DFT results

tetragonal MoFeIr2 (P4/mmm), under uniaxial strain of +2.4% in the [001] direction, other dimensions fixed by optB86b-vdW => calculated VBM–CBM gap 0.00 eV
TiMnCo4 (F-43m), +3% biaxial strain in the (001) plane by DFT-LDA => calculated VBM–CBM gap 0.00 eV
orthorhombic HfGaB4 (Immm) by r²SCAN => calculated VBM–CBM gap 0.00 eV
Nb2MoSe2Te4 (P3m1) by HSEsol => calculated VBM–CBM gap 0.00 eV
monoclinic GeWSSe3 (Pm), in the SnWSSe3 lattice by HSE => calculated VBM–CBM gap 0.00 eV
Na3BrI2 (Cm), Cm order with 50% unlike pairs by r²SCAN => calculated VBM–CBM gap 4.25 eV
BaSi7P10 (P1), +1.6% biaxial strain in the (001) plane, other dimensions held by PBE0 => calculated VBM–CBM gap 2.14 eV
trigonal SrNiSO6 (P312) by LAK => calculated VBM–CBM gap 1.83 eV